Computed values

According to transition-state theory on HSE06-D3(BJ)//r2SCAN+rVV10, the reaction Ru(acac)2(CO)2 → Ru(acac)2(CO)* + CO (Ru(acac)2(CO)2 = bis(acetylacetonato)dicarbonylruthenium) at a full inhibitor layer of acetic acid (bound by AcOH + OH* → C2H3O2* + H2O; 3.4 per nm²), less one molecule per cell, on amorphous SiO2 with 4.1 OH per 100 Å² of surface (1.45 nm² surface unit cell, gas-phase pressure of 10 Pa) (remark: not checked against measurements; one patch of a glass that a learned potential made; the slab has a lower form; with estimated vibrations) has a log10[k(250 °C)/s⁻¹] for the adsorbed precursor state reacting of -7.9.